* Sr3MnAs3 (Pnma, no. 62), at 600 K: r2SCAN+rVV10 median speed of heat-carrying phonons along the lowest-κ direction 1.2 km/s, median phonon scattering time for heat-carrying modes in the direction of poorest heat conduction 3.7 ps
* PdS2 (C2/m, no. 12), at 600 K: r2SCAN+rVV10 median speed of heat-carrying phonons along the lowest-κ direction 1.2 km/s, median phonon scattering time for heat-carrying modes in the direction of poorest heat conduction 18 ps